Calculated properties

## a bilayer of α-In2Se3-type In2S3 (fourfold side down) on α-In2Se3-type In2S3 (fourfold side up) midway between AcBbA BcCaB and AcBbA CaAbC stacking, at -2% biaxial strain, sites lettered from the bottom, anions in capitals
r2SCAN+rVV10 results
remark: not checked against measurements; a layer's own planes slip at some shifts, so it may keep its form only by symmetry
E_rel w.r.t. AcBbA BcCaB stacking: 17.11 meV per unit cell
interlayer distance between facing atomic planes: 3.185 angstrom

## bilayer of α-In2Se3-type In2Te3 (fourfold side down) on α-In2Se3-type In2Te3 (fourfold side up) in AcBbA AbBcA stacking, registry given bottom first, anions in caps
r2SCAN+rVV10 results
remark: not checked against measurements; a layer's own planes slip at some shifts, so it may keep its form only by symmetry
E_rel w.r.t. AcBbA BcCaB stacking: 103.32 meV per unit cell
interlayer distance between facing atomic planes: 4.261 angstrom